Computed values

[r2SCAN meta-GGA] Ni2Si (space group Pnma, No. 62), Co2Si-type, b < a < c, (101)[010] shear, all other stress components relaxed: shear force per unit deformed area at 19.2% shear strain = 9.39 GPa, shear force per unit deformed area at 21% shear strain = 8.91 GPa
[DFT (PBEsol)] BeCu (space group Pm-3m, No. 221), under (112)[-1-11] shear, all other stress components relaxed: shear force per unit deformed area at 21% shear strain = 4.27 GPa, shear force per unit deformed area at 22.8% shear strain = 4.28 GPa, shear force per unit deformed area at 24.5% shear strain = 4.31 GPa, shear force per unit deformed area at 28% shear strain = 4.64 GPa, shear force per unit deformed area at 28.9% shear strain = 4.73 GPa, shear force per unit deformed area at 29.8% shear strain = 4.77 GPa
[RPBE] TeZn (space group F-43m, No. 216), under (111)[11-2] shear, all other stress components relaxed: shear force per unit deformed area at 21% shear strain = 2.45 GPa, shear force per unit deformed area at 24.5% shear strain = 2.66 GPa, shear force per unit deformed area at 28% shear strain = 2.83 GPa, shear force per unit deformed area at 31.5% shear strain = 2.97 GPa, shear force per unit deformed area at 35% shear strain = 3.09 GPa, shear force per unit deformed area at 38.5% shear strain = 3.20 GPa
[r2SCAN meta-GGA] IrO2 (space group P42/mnm, No. 136), rutile-type lattice, shear plane (010), shear direction [001], with relaxation of all other stresses (remark: run without spin, though a magnetic state lies lower at the highest stress): shear force per unit deformed area at 42% shear strain = 39.6 GPa
[DFT (PBEsol)] In2O3 (space group Ia-3, No. 206), bixbyite structure, shear on (011) along [1-11], other stress components relaxed: shear force per unit deformed area at 1.4% shear strain = 0.84 GPa, shear force per unit deformed area at 3.5% shear strain = 2.10 GPa, shear force per unit deformed area at 7% shear strain = 4.18 GPa, shear force per unit deformed area at 10.5% shear strain = 6.19 GPa, shear force per unit deformed area at 14% shear strain = 8.11 GPa, shear force per unit deformed area at 17.5% shear strain = 9.85 GPa
[r2SCAN meta-GGA] AsGa (space group F-43m, No. 216), ordered alloy formed by replacing 1 out of every 8 Ga atoms with Ge, charge-neutral Ga7GeAs8 cell with F-43m symmetry, sheared on the (111) plane in the [11-2] direction, remaining stresses relaxed to zero: shear force per unit deformed area at 21% shear strain = 3.92 GPa, shear force per unit deformed area at 24.5% shear strain = 4.42 GPa, shear force per unit deformed area at 28% shear strain = 4.83 GPa, shear force per unit deformed area at 31.5% shear strain = 5.17 GPa, shear force per unit deformed area at 35% shear strain = 5.40 GPa, shear force per unit deformed area at 38.5% shear strain = 5.57 GPa
[r2SCAN meta-GGA] ClNa (space group Fm-3m, No. 225), under (111)[11-2] shear, all other stress components relaxed: shear force per unit deformed area at 1.4% shear strain = 0.28 GPa, shear force per unit deformed area at 3.5% shear strain = 0.70 GPa, shear force per unit deformed area at 7% shear strain = 1.39 GPa, shear force per unit deformed area at 10.5% shear strain = 2.07 GPa, shear force per unit deformed area at 14% shear strain = 2.71 GPa, shear force per unit deformed area at 17.5% shear strain = 3.29 GPa
[DFT (PBEsol)] NbAl3 (space group I4/mmm), D022 structure, in shear on (010) along [100], other stresses relaxed: shear force per unit deformed area at 1.4% shear strain = 2.01 GPa, shear force per unit deformed area at 3.5% shear strain = 4.99 GPa, shear force per unit deformed area at 7% shear strain = 9.77 GPa, shear force per unit deformed area at 10.5% shear strain = 14.1 GPa, shear force per unit deformed area at 14% shear strain = 17.9 GPa, shear force per unit deformed area at 17.5% shear strain = 21.1 GPa
[DFT (PBEsol)] NNb (space group Fm-3m, No. 225), constant hydrostatic P = −2 GPa, (110)[1-10] shear, other σij relaxed, stress and strain referenced to the state under P alone (remark: in r2SCAN the structure is unstable, or nearly so, even before it's strained): shear force per unit deformed area at 1.4% shear strain = 4.02 GPa, shear force per unit deformed area at 3.5% shear strain = 9.38 GPa, shear force per unit deformed area at 7% shear strain = 17.2 GPa, shear force per unit deformed area at 10.5% shear strain = 22.8 GPa, shear force per unit deformed area at 14% shear strain = 25.5 GPa, shear force per unit deformed area at 17.5% shear strain = 26.3 GPa